Simulation summary

r²SCAN solubilities by mass action, with pair-diffusion equations gives 60 nm of Ge with 1×10²⁰ cm⁻³ As on 1×10¹⁶ cm⁻³ Ga, after 0.03 s at 800 °C a surface concentration of electrically active dopant of 3.19 10¹⁹ cm⁻³. r²SCAN solubilities by mass action, with pair-diffusion equations gives a doped Ge layer (d = 60 nm, N_P = 2×10¹⁹ cm⁻³) on a substrate with N_Ga = 1×10¹⁸ cm⁻³ after diffusion for t = 10000 s at T = 633 °C a surface concentration of electrically active dopant of 1.77 10¹⁹ cm⁻³.